Computed values

Calculations on tantalum metal in Im-3m ((112)[11-1] shear loading, all other σij = 0) with r2SCAN meta-GGA yield a Ta–Ta distance for the most elongated Ta–Ta neighbor pair under 0% shear strain of 3.303 angstrom, a Ta–Ta distance for the most elongated Ta–Ta neighbor pair under 1.4% shear strain of 3.315 angstrom, a Ta–Ta distance for the most elongated Ta–Ta neighbor pair under 3.5% shear strain of 3.334 angstrom, a Ta–Ta distance for the most elongated Ta–Ta neighbor pair under 7% shear strain of 3.367 angstrom, a Ta–Ta distance for the most elongated Ta–Ta neighbor pair under 8.8% shear strain of 3.385 angstrom and a Ta–Ta distance for the most elongated Ta–Ta neighbor pair under 9.6% shear strain of 3.394 angstrom.